Calculated properties

Q: What does DFT-PBE give for Mg(Sc) in hexagonal Ge3La3Sc in P-6m2 (1-in-4 replacement)?
A: The substitutional energy is -0.08 eV.

Task: estimate the DFT (LDA) result for As substituting for S in Cd3SeS2 in Imm2 (1 in 10) (remark: doubtful: it includes the strain energy of another functional's geometry).
Answer: substitutional energy 2.35 eV